Task: estimate the r²SCAN result for SrSnNbN₃ (I4mm).
Answer: magnetic moment 0.00 μB/atom

Task: estimate the r²SCAN result for L10 TiGa (P4/mmm).
Answer: magnetic moment 0.00 μB/atom

Task: estimate the r²SCAN result for Hf₄Ta₃ (P6/mmm).
Answer: bulk modulus 135 GPa

Task: estimate the r²SCAN result for the (130) surface of Mn₃Pb (Cmcm).
Answer: work function 3.92 eV

Task: estimate the r²SCAN result for Gd2IrO5 (P-1) (remark: the magnetic order is undecided).
Answer: largest atomic moment 6.83 μB, magnetisation 0.00 T and lead of parallel spins over the best other order -5 meV per magnetic atom

Task: estimate the GGA-PBEsol result for Ba₃Nb₂Mo₂O₁₂ (Ama2).
Answer: volume 13.4 Å³/atom

Q: What does r²SCAN give for Sr2Gd2O5 (Cmcm)?
A: The formation energy is -3.36 eV/atom.

Task: estimate the r²SCAN result for Mn₃RhB (Pm-3m).
Answer: magnetic moment 0.00 μB/atom

Task: estimate the r²SCAN result for Ag₂MnCO₂F₆ (C2/m).
Answer: density 4.51 g/cm³, energy above competing phases -1 meV/atom and cohesive energy 4.17 eV/atom

Task: estimate the r²SCAN result for K₃CuSb₂ (P2₁).
Answer: density 3.21 g/cm³, energy above competing phases 69 meV/atom and cohesive energy 2.33 eV/atom

Task: estimate the r2SCAN+rVV10 result for VOI (Pmmn).
Answer: volume 20.5 Å³/atom

Task: estimate the HSE result for NaCrTe₂ (P6₃/mmc).
Answer: theoretical least direct gap 1.30 eV